Simulation summary

monoclinic CdHgZnS3 (Cm), (0 1 0) facet, 8.1 Å film by GGA-PBE => valence band maximum below the vacuum level 5.91 eV
monoclinic GaNbS2Se2 (Pm), 2D form, 2 layers by HSE03 => calculated E_gap 0.20 eV